Calculated properties

Task: estimate the PBEsol ΔSCF on r²SCAN+rVV10 geometries result for a Cl atom (bonded to Al and 2 Ni of the surface) of reacted SiHCl3 (split into Cl2HSi (on Ni) and Cl (on Al and Ni)) on bare NiAl(110) surface (surface coverage 1.08 nm⁻²) (remark: its lab check passed, but had no case like this; other products may be lower).
Answer: Fermi-referenced Cl 2p3/2 XPS binding energy calibrated to a single measured peak 198.96 eV

Q: What does r²SCAN with semicore states give for an O atom (bonded to 4 Zn at 1.89 to 2.03 Å) (the higher in coupling of 2 such) in a-In–Ga–Zn–O with cation ratio In:Ga:Zn = 5:1:6 (quenched structure 2, no defects) (remark: such values missed their lab check; a learned potential made the glass)?
A: The ¹⁷O C_Q is 2.12 MHz.